Simulation summary

diamond cubic Si, interstitial hafnium (Hf$_\text{i}$), charge +2, spin 1, about C3v symmetry, nucleus: Si with 4 Si at 2.33 to 2.52 Å and 1 Hf at 2.52 Å, 2.52 Å from the atom with the most spin, mean of 3 alike / HSE06 (remark: the ground state is unsure; the isotropic part lacks core polarization) / isotropic hyperfine interaction with the ²⁹Si nucleus -8.99 MHz / ²⁹Si dipolar hyperfine coupling T (A∥ = a$_{iso}$ + 2T) -1.32 MHz